{"formula": "Pt2PdSrO6", "sg": "Cmmm", "xc": "DFT (PBEsol)", "bulk modulus B_0 [GPa]": 193}
{"formula": "InPd5", "sg": "Cmmm", "xc": "PET-OMat-S (machine-learned potential)", "bulk modulus B_0 [GPa]": 148}
{"formula": "MgLiCsTe2", "sg": "C2/m", "xc": "DFT (PBEsol)", "bulk modulus B_0 [GPa]": 20}
{"formula": "RhAlLi2O4", "sg": "P2/m", "xc": "hybrid DFT (HSE06)", "bulk modulus B_0 [GPa]": 149}
{"formula": "NiAs-type AlAs", "xc": "DFT (PBEsol)", "bulk modulus B_0 [GPa]": 90, "experimental value": "bulk modulus = 73 GPa (NiAs type, high-pressure phase, extrapolated to zero pressure, EDXD)"}
{"formula": "Al2CaSe4", "sg": "I422", "xc": "PET-OMAD-S (machine-learned potential)", "bulk modulus B_0 [GPa]": 36}
{"formula": "NbTaSi3C5", "sg": "P3m1", "xc": "PET-OMat-S (machine-learned potential)", "bulk modulus B_0 [GPa]": 190}
{"formula": "GaAl2As2Bi", "sg": "I-4m2", "xc": "DFT (PBEsol)", "bulk modulus B_0 [GPa]": 59}